{"compound": "half-Heusler IrZrAs", "system": "(110) facet, 12.9-Å-thick slab", "method": "HSE12s", "electron affinity [eV]": 3.72}
{"compound": "SnCdNa₂O₄", "space_group": "P2/m", "system": "nitrogen on the oxygen site (next to 1 Cd, 3 Na and 2 Sn), 1 out of 16", "method": "LDA", "net spin moment of the cell [μB]": 1, "largest spin moment on one atom [μB]": 0.676}
{"compound": "CoNi2Al4", "space_group": "R-3m", "system": "Au substituting for Ni, 1 in 8", "method": "r²SCAN", "substitution energy [eV]": 0.85}
{"compound": "CaTiF6", "space_group": "Fm-3m", "system": "(001) surface, 16.5 Å film", "method": "HSE06", "surface energy [J/m2]": 0.29}
{"compound": "AlAgZr", "space_group": "P-62m", "method": "HSE06", "computed band gap [eV]": 0.00}
{"compound": "AuLaSi", "space_group": "P-6m2", "system": "(11-20) facet, 10.8-Å-thick slab", "method": "r²SCAN", "surface energy [J/m2]": 1.30}
{"compound": "NbYSi", "space_group": "P4/nmm", "system": "(001) facet, 15.4-Å-thick slab", "method": "r2SCAN+SOC", "work function [eV]": 2.44}
{"compound": "BaI₄", "space_group": "P-1", "system": "(100) facet, 17.2-Å-thick slab", "method": "MS1", "electron affinity [eV]": 4.30}